DFT results

We ran r2SCAN+rVV10 on K$_2$NaPaTe$_4$ (P2/m) and found that its n-type DOS effective mass is 15 m_0, its conduction band effective density of states N$_c$ at 300 K is 1.5e+21 cm^-3, its CB1–CB2 separation is 0.00 eV, its hole effective mass m$_p$* is 2.6 m_0, its hole density-of-states effective mass is 3.7 m_0 and its valence-band effective DOS at 300 K is 1.8e+20 cm^-3.

We ran r2SCAN+rVV10 on C$_{22}$H$_{18}$N$_4$O$_2$ (P$\bar{1}$) and found that its n-type DOS effective mass is 2.9 m_0, its conduction band effective density of states N$_c$ at 300 K is 1.3e+20 cm^-3, its CB1–CB2 separation is 0.28 eV, its hole effective mass m$_p$* is 32 m_0, its hole density-of-states effective mass is 13 m_0 and its valence-band effective DOS at 300 K is 1.2e+21 cm^-3.

We ran r2SCAN+rVV10 on C$_{10}$H$_{20}$I$_2$Si$_2$ (P$\bar{1}$) and found that its n-type DOS effective mass is 7.8 m_0, its conduction band effective density of states N$_c$ at 300 K is 5.5e+20 cm^-3, its CB1–CB2 separation is 0.05 eV, its hole effective mass m$_p$* is 2.8 m_0, its hole density-of-states effective mass is 3.7 m_0 and its valence-band effective DOS at 300 K is 1.8e+20 cm^-3.

We ran r2SCAN on SrCuScSeS$_2$ (Cmcm) and found that its n-type DOS effective mass is 1.1 m_0, its conduction band effective density of states N$_c$ at 300 K is 2.7e+19 cm^-3, its CB1–CB2 separation is 0.19 eV, its hole effective mass m$_p$* is 0.77 m_0, its hole density-of-states effective mass is 1.1 m_0 and its valence-band effective DOS at 300 K is 2.8e+19 cm^-3.

We ran r2SCAN on AgSn(SO$_4$)$_2$ (R$\bar{3}$) and found that its n-type DOS effective mass is 1.2 m_0, its conduction band effective density of states N$_c$ at 300 K is 3.3e+19 cm^-3, its energy offset of the next same-spin conduction band is 2.24 eV, its hole effective mass m$_p$* is 10 m_0, its hole density-of-states effective mass is 21 m_0 and its valence-band effective DOS at 300 K is 2.4e+21 cm^-3.

We ran r2SCAN+U on Ba$_6$Co$_5$O$_{15}$ (P1) and found that its n-type DOS effective mass is 15 m_0, its conduction band effective density of states N$_c$ at 300 K is 1.4e+21 cm^-3, its energy offset of the next same-spin conduction band is 0.20 eV, its spin splitting between the conduction band edges is 0.13 eV, its hole effective mass m$_p$* is 5.4 m_0 and its hole density-of-states effective mass is 3.2 m_0.

When Cs$_2$ZnO$_2$ (P2$_1$/c) is calculated with r2SCAN, the n-type DOS effective mass is 0.41 m_0, the conduction band effective density of states N$_c$ at 300 K is 6.6e+18 cm^-3, the CB1–CB2 separation is 0.67 eV, the hole effective mass m$_p$* is 15 m_0, the hole density-of-states effective mass is 9.8 m_0 and the valence-band effective DOS at 300 K is 7.7e+20 cm^-3.

We ran r2SCAN+rVV10 on Tl$_3$NdBi$_2$S$_6$ (C2/m) and found that its n-type DOS effective mass is 0.27 m_0, its conduction band effective density of states N$_c$ at 300 K is 3.6e+18 cm^-3, its CB1–CB2 separation is 0.92 eV, its hole effective mass m$_p$* is 0.98 m_0, its hole density-of-states effective mass is 1.0 m_0 and its valence-band effective DOS at 300 K is 2.6e+19 cm^-3.

We ran r2SCAN+rVV10 on TlAg3ZrSe4 (P-43m) and found that its n-type DOS effective mass is 1.3 m_0, its conduction band effective density of states N$_c$ at 300 K is 3.7e+19 cm^-3, its CB1–CB2 separation is 0.68 eV, its hole effective mass m$_p$* is 0.84 m_0, its hole density-of-states effective mass is 2.3 m_0 and its valence-band effective DOS at 300 K is 8.9e+19 cm^-3.

When Ca$_5$Ge$_3$O$_{11}$ (P$\bar{1}$) is calculated with r2SCAN, the n-type DOS effective mass is 0.48 m_0, the conduction band effective density of states N$_c$ at 300 K is 8.3e+18 cm^-3, the CB1–CB2 separation is 1.19 eV, the hole effective mass m$_p$* is 5.2 m_0, the hole density-of-states effective mass is 7.7 m_0 and the valence-band effective DOS at 300 K is 5.4e+20 cm^-3.

We ran r2SCAN+U on Rb$_2$CrSnF$_6$ (C2/m) and found that its n-type DOS effective mass is 4.6 m_0, its conduction band effective density of states N$_c$ at 300 K is 2.5e+20 cm^-3, its energy offset of the next same-spin conduction band is 0.37 eV, its hole effective mass m$_p$* is 5.3 m_0, its hole density-of-states effective mass is 6.0 m_0 and its valence-band effective DOS at 300 K is 3.7e+20 cm^-3.

When ScSeS (P-1) is calculated with r2SCAN, the n-type DOS effective mass is 2.4 m_0, the conduction band effective density of states N$_c$ at 300 K is 9.4e+19 cm^-3, the CB1–CB2 separation is 0.48 eV, the hole effective mass m$_p$* is 0.44 m_0, the hole density-of-states effective mass is 1.2 m_0 and the valence-band effective DOS at 300 K is 3.4e+19 cm^-3.

When K$_2$TaCl$_6$ (Fm$\bar{3}$m) is calculated with r2SCAN+rVV10, the n-type DOS effective mass is 1.8 m_0, the conduction band effective density of states N$_c$ at 300 K is 6.2e+19 cm^-3, the energy offset of the next same-spin conduction band is 0.00 eV, the spin splitting between the conduction band edges is 0.41 eV, the hole effective mass m$_p$* is 3.7 m_0 and the hole density-of-states effective mass is 6.4 m_0.

When SrMg3SnN4 (Cm) is calculated with r2SCAN, the n-type DOS effective mass is 0.22 m_0, the conduction band effective density of states N$_c$ at 300 K is 2.6e+18 cm^-3, the CB1–CB2 separation is 2.50 eV, the hole effective mass m$_p$* is 1.6 m_0, the hole density-of-states effective mass is 3.9 m_0 and the valence-band effective DOS at 300 K is 2e+20 cm^-3.

We ran r2SCAN+rVV10 on ordered MgTe$_{0.75}$Se$_{0.25}$ (P$\bar{4}$m2) and found that its n-type DOS effective mass is 0.25 m_0, its conduction band effective density of states N$_c$ at 300 K is 3.2e+18 cm^-3, its CB1–CB2 separation is 0.57 eV, its hole effective mass m$_p$* is 1.0 m_0, its hole density-of-states effective mass is 3.0 m_0 and its valence-band effective DOS at 300 K is 1.3e+20 cm^-3.

When La$_2$O$_3$ (R$\bar{3}$c) is calculated with r2SCAN, the n-type DOS effective mass is 0.66 m_0, the conduction band effective density of states N$_c$ at 300 K is 1.4e+19 cm^-3, the CB1–CB2 separation is 0.73 eV, the hole effective mass m$_p$* is 1.7 m_0, the hole density-of-states effective mass is 6.4 m_0 and the valence-band effective DOS at 300 K is 4e+20 cm^-3.

We ran r2SCAN+rVV10 on CsCeP$_2$S$_6$ (P2$_1$/c) and found that its n-type DOS effective mass is 18 m_0, its conduction band effective density of states N$_c$ at 300 K is 2e+21 cm^-3, its energy offset of the next same-spin conduction band is 0.00 eV, its spin splitting between the conduction band edges is 0.04 eV, its hole density-of-states effective mass is 21 m_0 and its valence-band effective DOS at 300 K is 2.4e+21 cm^-3.

When Cu(NH$_3$)$_5$F$_2$·NH$_3$ (P2$_1$) is calculated with r2SCAN+rVV10, the n-type DOS effective mass is 25 m_0, the conduction band effective density of states N$_c$ at 300 K is 3.2e+21 cm^-3, the energy offset of the next same-spin conduction band is 1.68 eV, the hole effective mass m$_p$* is 46 m_0, the hole density-of-states effective mass is 16 m_0 and the valence-band effective DOS at 300 K is 1.6e+21 cm^-3.

We ran r2SCAN on winstanleyite (TiTe$_3$O$_8$) and found that its n-type DOS effective mass is 4.6 m_0, its conduction band effective density of states N$_c$ at 300 K is 2.4e+20 cm^-3, its CB1–CB2 separation is 0.00 eV, its hole effective mass m$_p$* is 6.2 m_0, its hole density-of-states effective mass is 12 m_0 and its valence-band effective DOS at 300 K is 1e+21 cm^-3.

When Ag2GaAlSe4 (I-4) is calculated with r2SCAN+rVV10, the n-type DOS effective mass is 0.14 m_0, the conduction band effective density of states N$_c$ at 300 K is 1.3e+18 cm^-3, the CB1–CB2 separation is 1.39 eV, the hole effective mass m$_p$* is 0.79 m_0, the hole density-of-states effective mass is 0.93 m_0 and the valence-band effective DOS at 300 K is 2.2e+19 cm^-3.

When SbPS$_4$ (P2$_1$/m) is calculated with r2SCAN+rVV10, the n-type DOS effective mass is 1.4 m_0, the conduction band effective density of states N$_c$ at 300 K is 4e+19 cm^-3, the CB1–CB2 separation is 0.25 eV, the hole effective mass m$_p$* is 0.42 m_0, the hole density-of-states effective mass is 2.0 m_0 and the valence-band effective DOS at 300 K is 6.8e+19 cm^-3.

We ran r2SCAN on Nd$_3$Ga$_5$O$_{12}$ (Ia$\bar{3}$d) and found that its n-type DOS effective mass is 0.34 m_0, its conduction band effective density of states N$_c$ at 300 K is 5.1e+18 cm^-3, its CB1–CB2 separation is 0.80 eV, its hole effective mass m$_p$* is 7.5 m_0, its hole density-of-states effective mass is 11 m_0 and its valence-band effective DOS at 300 K is 9.3e+20 cm^-3.

When PrGdCu$_2$O$_2$Se$_2$ (P4mm) is calculated with r2SCAN, the n-type DOS effective mass is 0.31 m_0, the conduction band effective density of states N$_c$ at 300 K is 4.4e+18 cm^-3, the energy offset of the next same-spin conduction band is 0.30 eV, the hole effective mass m$_p$* is 0.93 m_0, the hole density-of-states effective mass is 2.3 m_0 and the valence-band effective DOS at 300 K is 8.9e+19 cm^-3.

We ran r2SCAN on alpha-Zn$_2$V$_2$O$_7$ (C2/c) and found that its n-type DOS effective mass is 7.1 m_0, its conduction band effective density of states N$_c$ at 300 K is 4.7e+20 cm^-3, its CB1–CB2 separation is 0.12 eV, its hole effective mass m$_p$* is 2.2 m_0, its hole density-of-states effective mass is 3.5 m_0 and its valence-band effective DOS at 300 K is 1.7e+20 cm^-3.

We ran r2SCAN+rVV10 on monoclinic Rb2CeAu2Se4 (C2/m, no. 12) and found that its n-type DOS effective mass is 26 m_0, its conduction band effective density of states N$_c$ at 300 K is 3.3e+21 cm^-3, its CB1–CB2 separation is 0.00 eV, its hole effective mass m$_p$* is 1.1 m_0, its hole density-of-states effective mass is 3.0 m_0 and its valence-band effective DOS at 300 K is 1.3e+20 cm^-3.

We ran r2SCAN+rVV10 on C$_6$H$_6$O$_2$S (P2$_1$/c) and found that its n-type DOS effective mass is 5.4 m_0, its conduction band effective density of states N$_c$ at 300 K is 3.2e+20 cm^-3, its CB1–CB2 separation is 0.00 eV, its hole effective mass m$_p$* is 7.4 m_0, its hole density-of-states effective mass is 7.7 m_0 and its valence-band effective DOS at 300 K is 5.3e+20 cm^-3.

We ran r2SCAN on Na$_4$Tl$_3$CoO$_8$ (R$\bar{3}$m) and found that its n-type DOS effective mass is 0.39 m_0, its conduction band effective density of states N$_c$ at 300 K is 6.2e+18 cm^-3, its CB1–CB2 separation is 1.34 eV, its hole effective mass m$_p$* is 8.3 m_0, its hole density-of-states effective mass is 16 m_0 and its valence-band effective DOS at 300 K is 1.6e+21 cm^-3.

We ran r2SCAN+rVV10 on Tl$_2$BaTe$_2$ (R$\bar{3}$m) and found that its n-type DOS effective mass is 1.7 m_0, its conduction band effective density of states N$_c$ at 300 K is 5.8e+19 cm^-3, its CB1–CB2 separation is 0.68 eV, its hole effective mass m$_p$* is 0.35 m_0, its hole density-of-states effective mass is 0.35 m_0 and its valence-band effective DOS at 300 K is 5.2e+18 cm^-3.

We ran r2SCAN on TlMnPaO$_6$ (P312) and found that its n-type DOS effective mass is 8.0 m_0, its conduction band effective density of states N$_c$ at 300 K is 5.7e+20 cm^-3, its energy offset of the next same-spin conduction band is 0.00 eV, its hole effective mass m$_p$* is 4.4 m_0, its hole density-of-states effective mass is 9.8 m_0 and its valence-band effective DOS at 300 K is 7.7e+20 cm^-3.

When Y$_2$Zr$_{24}$O$_{51}$ (Pmm2) is calculated with r2SCAN, the n-type DOS effective mass is 0.82 m_0, the conduction band effective density of states N$_c$ at 300 K is 1.9e+19 cm^-3, the CB1–CB2 separation is 1.05 eV, the hole effective mass m$_p$* is 1.9 m_0, the hole density-of-states effective mass is 0.92 m_0 and the valence-band effective DOS at 300 K is 2.2e+19 cm^-3.

We ran r2SCAN+U on NaCd$_2$MoF$_8$ (Cmmm) and found that its n-type DOS effective mass is 0.36 m_0, its conduction band effective density of states N$_c$ at 300 K is 5.3e+18 cm^-3, its energy offset of the next same-spin conduction band is 2.14 eV, its spin splitting between the conduction band edges is 0.14 eV, its hole effective mass m$_p$* is 13 m_0 and its hole density-of-states effective mass is 12 m_0.

When Cs$_2$Sn$_2$Se$_2$S (C2/m) is calculated with r2SCAN+rVV10, the n-type DOS effective mass is 2.5 m_0, the conduction band effective density of states N$_c$ at 300 K is 9.9e+19 cm^-3, the CB1–CB2 separation is 1.05 eV, the hole effective mass m$_p$* is 0.45 m_0, the hole density-of-states effective mass is 0.80 m_0 and the valence-band effective DOS at 300 K is 1.8e+19 cm^-3.